First-principles data

| compound | space group | theory | atomic volume [Å3/atom] |
|---|---|---|---|
| KLuO₂ | P6₃/mmc | r²SCAN | 15.2 |